Computed values

Compound & Space group & Theory & States at the Fermi level [per eV per atom] \\
\hline
Hf$_{4}$Ru$_{3}$Rh & Pmmm & r2SCAN & 0.46 \\
Ba$_{2}$SrCa & Cmmm & r2SCAN & 0.86 \\
YSc$_{4}$In$_{15}$ & P4/mmm & r2SCAN & 0.46 \\
BiPdIrO6 & P42nm & r2SCAN & 0.26 \\
Ba$_{4}$AlSn$_{3}$ & Pmm2 & r2SCAN & 0.39 \\
Nb$_{4}$VMo$_{5}$ & P4/mmm & r2SCAN & 0.58 \\
Ti$_{3}$Ni$_{3}$GeSi$_{2}$ & P$\bar{6}$2m & r2SCAN & 0.59 \\
CaLa$_{5}$Au$_{6}$ & Immm & r2SCAN & 0.76 \\
ScNbMn$_{4}$ & R3m & r2SCAN & 0.75 \\
V$_{3}$IrPt$_{2}$ & Imma & r2SCAN & 0.59 \\
KEuSiS$_{4}$ & P2$_{1}$/m & r2SCAN & 0.63 \\
Sb$_{3}$Te$_{2}$Se$_{2}$ & C2/m & r2SCAN+rVV10 & 0.39 \\